| formula | symmetry | system | theory | remark | result |
|---|---|---|---|---|---|
| Ge5Sn7 | Cm, no. 8 | - | PBEsol | - | electronic DOS in a window of about ±0.4 eV centered on the Fermi energy 0.425 states/eV per atom |
| CoNiAl2 | I4/mmm | - | WC | - | computed energy gap 0.00 eV |
| MoO6SrTe | P312, no. 149 | - | HSE06 | - | average volume per atom 14.8 Å3/atom |
| Ag2S4ScTl | I-4, no. 82 | - | PBEsol | - | directionally averaged hole effective mass (harmonic mean) 1.808 mₑ |
| Hg2Mg3S5 | I-4m2, no. 119 | at the lattice parameters of Mg3Hg2Se5 | PBEsol | - | computed energy gap 0.72 eV |
| Br4GeRb2 | I4/mmm, no. 139 | - | r2SCAN | - | bulk elastic modulus 18 GPa |
| double perovskite Br6Cs2InNa | - | - | PET-MAD-S 1.6+D3(BJ) (machine-learned potential) | - | polycrystalline P-wave velocity 2.893 km/s; transverse acoustic velocity vT in polycrystalline form 1.663 km/s; θD^el 170.2 K |
| CoIr7Mn4 | C2, no. 5 | - | MACE-MPA-0 (machine-learned potential) | not the ground state; without LO-TO splitting | highest optical phonon frequency at Γ 210 cm-1 |
| Al2CuNiRu2 | P4mm, no. 99 | under an applied pressure of 10 GPa | r2SCAN | - | average volume per atom 12.0 Å3/atom |
| Al3Co2 | P-3m1, no. 164 | -2% (11-20) biaxial strain | MEAM (force field) | - | average volume per atom 13.2 Å3/atom |
| krypton | P63/mmc, no. 194 | +2% strain along the [1-100] axis, no transverse cell relaxation | LDA | without LO-TO splitting | highest optical phonon frequency at Γ 62 cm-1 |
| C8H12 | C2/c | - | GLLB-SC | doubtful | directionally averaged hole effective mass (harmonic mean) 5.131 mₑ |
| CrNi6Ti | Pmm2, no. 25 | - | PBEsol | - | average volume per atom 10.9 Å3/atom |
| Sc2SeSi | R-3m, no. 166 | +1.5% strain applied along the [11-20] axis | HSE06 | - | computed energy gap 0.00 eV |
| Co4GaPt4 | I4/mmm, no. 139 | - | PBEsol | - | transverse acoustic velocity vT in polycrystalline form 2.532 km/s; θD^el 358.4 K |
| Mg2TaN3 | C2/m | - | PBEsol | - | lowest zone-center optical phonon frequency (negative if imaginary) 51.81 cm-1 |
| AgMgRbTe2 | I-4m2, no. 119 | - | PBEsol | doubtful | directionally averaged hole effective mass (harmonic mean) 0.986 mₑ |
| Al3AsInP2Sb | Cm, no. 8 | -2% (100) biaxial strain | PET-MAD-S 1.6+D3(BJ) (machine-learned potential) | - | average volume per atom 23.3 Å3/atom |
| LuO4W | I41/a, no. 88 | - | r2SCAN | - | E_f -2.86 eV/atom |
| Al3Ga3Pd4 | P2/c, no. 13 | - | r2SCAN | - | lattice constant a 5.187 angstrom; unit cell dimension b 8.448 angstrom; lattice constant c 7.307 angstrom; crystallographic density Dx 7.423 g cm⁻³; mean NN distance 2.529 angstrom; β angle of the conventional unit cell 90.01 degrees |
| InSeS | C2/m | - | r2SCAN | doubtful | average electron effective mass 0.37 mₑ |
| In2PbRb2Sn | P4mm, no. 99 | - | r2SCAN+D3(BJ) | - | computed energy gap 0.00 eV |
| SrCuS2 | P4/mmm | - | RPA@r2SCAN | - | E_f -1.29 eV/atom |
| Chevrel-phase Mo6S8U | - | +3% (10-10) biaxial strain | PBEsol+SOC | - | magnetic moment per atom 0.11 μB per atom |